First-principles data

zinc-blende beryllium telluride, -2.4% uniaxial strain along [110] by r2SCAN meta-GGA → electron effective mass m* 0.36 m₀
ordered Ga$_{0.25}$In$_{0.75}$P$_{0.5}$Sb$_{0.5}$ [No. 38] by HISS → electron effective mass m* 0.07 m₀
LuSc$_3$C$_3$ [No. 9] by AM05 (remark: doubtful: the gap is so narrow that the bands may be inverted) → electron effective mass m* 0.12 m₀
C$_4$H$_5$N$_3$Se [No. 2], on the lattice of C4H5N3S by HSE06+D3(BJ) → electron effective mass m* 1.74 m₀
TeAsI [No. 11], +2.4% biaxial strain in the (100) plane, other dimensions held by HLE16 (remark: doubtful) → electron effective mass m* 0.51 m₀
3R-LaCuO$_2$ by r2SCAN meta-GGA → electron effective mass m* 0.74 m₀
corundum-type In2O3 [R-3c], +4.5% shear strain between [1-100] and [11-20] by r2SCAN meta-GGA → electron effective mass m* 0.19 m₀ [lab value: unstrained In2O3 (Ia-3): electron mass 0.3 m_e (crystalline)]
Ga$_2$ScAlO$_6$ [No. 12], on the lattice of Lu2ScAlO6 by DFT (PBEsol) → electron effective mass m* 0.28 m₀
K$_2$RuH$_6$ [No. 164] by DFT (PBEsol) → electron effective mass m* 0.90 m₀
Ca$_4$Mg$_2$As$_2$BiSb [No. 8], -0.5% uniaxial strain along [001] by DFT-LDA → electron effective mass m* 0.30 m₀
C$_8$H$_4$Cl$_2$N$_2$ [No. 15], at 4 GPa by r2SCAN+D3(BJ) → electron effective mass m* 2.58 m₀
C$_{12}$H$_{28}$NiP$_2$Se$_4$ [No. 14], at 4.5 GPa by r2SCAN+rVV10 (remark: doubtful) → electron effective mass m* 2.23 m₀
C2H7N3S2 [P-1], at 3 GPa by r2SCAN+rVV10 (remark: doubtful: the cell may not be fully relaxed) → electron effective mass m* 1.48 m₀
phosphoric acid (H$_3$PO$_4$) [No. 8], at 2 GPa by r2SCAN+D3(BJ) → electron effective mass m* 0.49 m₀
CaLaAuSSe$_2$ [No. 63], at 8 GPa by r2SCAN meta-GGA (remark: doubtful) → electron effective mass m* 0.53 m₀
Ca$_4$SbBr$_5$ [No. 12], +3% uniaxial strain along [010], other dimensions held by DFT (PBEsol) → electron effective mass m* 0.49 m₀
ordered In$_{0.4}$Al$_{0.6}$P [No. 160], +1.5% biaxial strain in the (10-10) plane, other dimensions held by DFT (PBEsol) → electron effective mass m* 0.37 m₀
ilmenite-type calcium stannate, +0.75% shear strain between [0001] and [1-100] by LMBJ → electron effective mass m* 0.55 m₀
Rb$_2$TiWN$_4$ [No. 82] by r2SCAN+SOC → electron effective mass m* 0.58 m₀
Li2ZnGeS4 [Pmn21, no. 31] by r2SCAN meta-GGA (remark: doubtful) → electron effective mass m* 0.33 m₀
Ba2Bi2O5 [P21/c] by DFT-LDA → electron effective mass m* 0.58 m₀
B$_6$P$_5$As [No. 8], +2.25% shear strain between [001] and [010] by DFT (PBEsol) → electron effective mass m* 0.31 m₀
FrLiHgTe$_2$ [No. 119] by DFT (PBEsol) → electron effective mass m* 0.09 m₀
C$_3$Cl$_3$N$_3$ [No. 15], at 4 GPa by r2SCAN+D3(BJ) → electron effective mass m* 2.23 m₀